At the r2SCAN+rVV10 level, HfCl4 adsorbed on a full inhibitor layer of aniline (bound by aniline + OH* → C6H6N* + H2O; 2.3 per nm²) on hydroxylated monoclinic ZrO<sub>2</sub> (-111) surface with a bridging OH density of 4.5 nm⁻² (supercell area of 1.33 nm²) shows a shortest distance from the molecule's Hf to an inhibitor's N of 2.35 Å, a shortest distance from the molecule's Cl to the surface's Zr of 2.62 Å, a shortest distance from the molecule's Hf to the surface's O of 2.22 Å, a height of the precursor's Hf above the undisturbed layer's top heavy atom of -1.6 Å and a net Bader charge of the adsorbed molecule of -0.13 e.

At the r2SCAN+rVV10 level, tetrakis(dimethylamido)hafnium adsorbed on a full inhibitor layer of 1,2,4-triazole (bound by triazole + NH2* → C2H2N3* + NH3; 3.4 per nm²) on amorphous Si<sub>3</sub>N<sub>4</sub>, surface groups: 4.3 NH<sub>2</sub>/nm² + 4.3 NH/nm² (supercell area of 1.16 nm²) (remark: one patch of a glass that a learned potential made; the slab has a lower form) shows a shortest distance from the molecule's Hf to an inhibitor's N of 2.46 Å, a height of the precursor's Hf above the undisturbed layer's top heavy atom of 1.9 Å and a net Bader charge of the adsorbed molecule of 0.01 e.

At the r2SCAN+rVV10 level, HfCl4 adsorbed on a full inhibitor layer of bis(dimethylamino)dimethylsilane (bound by SiMe2(NMe2)2 → SiC6H17N2* + ½ H2; 1.9 per nm²) on clean Ru(0001) surface (supercell area of 1.57 nm²) shows a shortest distance from the molecule's Hf to an inhibitor's N of 2.40 Å, a height of the precursor's Hf above the undisturbed layer's top heavy atom of 0.0 Å and a net Bader charge of the adsorbed molecule of -0.14 e.